DFT results

With r2SCAN+rVV10, we obtain for a vertical heterostructure of bottom WS2 (AbA), middle MoS2 (BcB) and top WS2 (CbC) monolayers (stacking sequence read from the bottom up, capital letters denote anions, lattice-matched by strain) (remark: not checked against measurements) an electron transfer upward from layer 1 to layer 2 of 2.62 ×10¹² cm⁻² and an electron transfer upward from layer 2 to layer 3 of -0.88 ×10¹² cm⁻².

Calculations on a stack of MoSe2, WSe2 and WSe2 (bottom to top) in AbA BcB CaC stacking (stacking sequence read from the bottom up, capital letters denote anions, lattice-matched by strain) with r2SCAN+rVV10 (remark: not checked against measurements) yield an electron transfer upward from layer 1 to layer 2 of 0.30 ×10¹² cm⁻² and an electron transfer upward from layer 2 to layer 3 of 1.47 ×10¹² cm⁻².